Computed values

formula, symmetry, system, functional, remark, electron effective mass [electron masses]
GeSiO4, C2, -, DFT (PBE), -, 0.61
Bi4S3Te3, Cm, +0.8% biaxial strain in the (100) plane, DFT-LDA, -, 0.35
In4Al3P3As4, "R3m, rhombohedral", +1% (0001) biaxial strain, DFT (PBE), doubtful: the gap is so narrow that the bands may be inverted, 0.04
GeSi2O6, "C2, monoclinic", -, DFT-LDA, -, 0.59